PBEsol on rescaled r2SCAN geometries predicts that a neutral nitrogen-site vacancy in TaN [P-6m2] (removed N referred to the pure element) (remark: not checked against measurements) has a formation energy of 5.05 eV.
RPBE on rescaled r2SCAN geometries gives a neutral tantalum-site vacancy in Ta2C [P-3m1] (removed Ta referred to the pure element) (remark: not checked against measurements) a formation energy of 5.14 eV.
RPBE on rescaled r2SCAN geometries gives a neutral carbon-site vacancy in W2C [P-31m] (the lowest of the inequivalent C sites, removed C referred to the pure element) (remark: not checked against measurements) a formation energy of 0.08 eV.
PBEsol on rescaled r2SCAN geometries gives a neutral boron-site vacancy in TaB2 [P6/mmm] (removed B referred to the pure element) (remark: not checked against measurements; the real crystal is probably full of vacancies, unlike this ideal one) a formation energy of -0.35 eV.
RPBE on rescaled r2SCAN geometries gives a neutral N vacancy in HfN [Fm-3m] (removed N referred to the pure element) (remark: not checked against measurements) a formation energy of 2.50 eV.
PBEsol on rescaled r2SCAN geometries gives a neutral nickel-site vacancy in Ni3Al [Pm-3m] (removed Ni referred to the pure element) (remark: not checked against measurements; run without spin, though r2SCAN would give the crystal moments) a formation energy of 1.75 eV.
r²SCAN predicts that a neutral nickel-site vacancy in Ni3Si [Pm-3m] (removed Ni referred to the pure element) (remark: not checked against measurements) has a formation energy of 1.58 eV.
r2SCAN+rVV10 on rescaled r2SCAN geometries gives a neutral titanium-site vacancy in TiSi2 [Cmcm] (removed Ti referred to the pure element) (remark: not checked against measurements) a formation energy of 2.99 eV.
RPBE on rescaled r2SCAN geometries gives a neutral aluminum-site vacancy in ScAl [Pm-3m] (removed Al referred to the pure element) (remark: not checked against measurements) a formation energy of 1.26 eV.
r²SCAN gives a neutral silicon-site vacancy in Pd2Si [P-62m] (the lowest of the inequivalent Si sites, removed Si referred to the pure element) (remark: not checked against measurements) a formation energy of 2.32 eV.
r2SCAN+rVV10 on rescaled r2SCAN geometries predicts that a neutral titanium-site vacancy in Ti2AlN [P6_3/mmc] (removed Ti referred to the pure element) (remark: not checked against measurements) has a formation energy of 3.79 eV.
r²SCAN predicts that a neutral vanadium-site vacancy in V2N [P-31m] (removed V referred to the pure element) (remark: not checked against measurements) has a formation energy of 2.73 eV.
PBEsol on rescaled r2SCAN geometries gives a neutral ruthenium-site vacancy in RuSi [Pm-3m] (removed Ru referred to the pure element) (remark: not checked against measurements) a formation energy of 2.04 eV.
r2SCAN+rVV10 on rescaled r2SCAN geometries gives a neutral aluminum-site vacancy in Ti2AlC [P6_3/mmc] (removed Al referred to the pure element) (remark: not checked against measurements) a formation energy of 3.17 eV.
PBEsol on rescaled r2SCAN geometries predicts that a neutral aluminum-site vacancy in TiAl3 [I4/mmm] (the lowest of the inequivalent Al sites, removed Al referred to the pure element) (remark: not checked against measurements) has a formation energy of 2.56 eV.
r²SCAN predicts that a neutral aluminum-site vacancy in OsAl [Pm-3m] (reconstructed, with one Os atom moved from its own site to a site of Al, removed Al referred to the pure element) (remark: not checked against measurements) has a formation energy of 3.21 eV.
PBEsol on rescaled r2SCAN geometries gives a neutral single vacancy in Ti [P6_3/mmc] (remark: not checked against measurements) a formation energy of 2.19 eV. In the lab, Ti (β (bcc), Im-3m) shows a vacancy formation energy of 1.55 eV.
RPBE on rescaled r2SCAN geometries gives a neutral cobalt-site vacancy in CoSi [P2_13] (removed Co referred to the pure element) (remark: not checked against measurements) a formation energy of 1.38 eV.
r2SCAN+rVV10 on rescaled r2SCAN geometries predicts that a neutral nickel-site vacancy in NiSi [Pnma] (removed Ni referred to the pure element) (remark: not checked against measurements) has a formation energy of 2.12 eV.
r²SCAN gives a neutral Rh vacancy in RhSi [Pnma] (removed Rh referred to the pure element) (remark: not checked against measurements) a formation energy of 2.95 eV.
r²SCAN gives a neutral niobium-site vacancy in NbN [P-6m2] (removed Nb referred to the pure element) (remark: not checked against measurements) a formation energy of 3.68 eV.
r²SCAN predicts that a neutral titanium-site vacancy in TiAl [P4/mmm] (removed Ti referred to the pure element) (remark: not checked against measurements; run without spin, though r2SCAN would give the crystal moments) has a formation energy of 2.07 eV.
RPBE on rescaled r2SCAN geometries gives a neutral molybdenum-site vacancy in MoC [P-6m2] (removed Mo referred to the pure element) (remark: not checked against measurements) a formation energy of 5.55 eV.
PBEsol on rescaled r2SCAN geometries gives a neutral Ni vacancy in NiAl [Pm-3m] (removed Ni referred to the pure element) (remark: not checked against measurements) a formation energy of 1.15 eV.